Simulation summary

Compound & Symmetry & System & Theory & Remark & Formation energy [eV] \\
\hline
Ni2AuSn4 & R-3m & neutral Ni interstitial, 28-atom cell, from the pure elements & SevenNet-0 (machine-learned potential) & - & 0.01 \\
PdAu3In3Sn3 & P3m1 & neutral Au-on-In antisite (next to 4 Au, 3 In and 3 Sn), 30-atom cell, from the pure elements & r²SCAN & doubtful & 0.34 \\